Simulation summary

crystal & symmetry & method & result \\
\hline
CdSnYb & No. 189 & r2SCAN & nearest-neighbour Cd–Sn distance 2.90 Å; nearest-neighbour Yb–Sn distance 3.22 Å \\
Ni$_2$O$_5$P & No. 62 & r²SCAN+U & nearest-neighbour P–O distance 1.49 Å; nearest-neighbour Ni–O distance 1.92 Å \\